First-principles data

Q: What does LDA + Landauer transport give for Co solute at the fcc Ir Σ3 (112)[1$\bar{1}$0] STGB (substituting for Ir, 5.52 solute atoms per nm²) (remark: the same calculation in r2SCAN missed its lab check on pure metals' clean boundaries; the functionals differ widely on the added resistance; what a magnetic solute adds depends strongly on the functional; may not be converged)?
A: The specific resistance of one spin channel alone (spin up) is 1.33 fΩ m² and the specific resistance of one spin channel alone (spin down) is 1.21 fΩ m².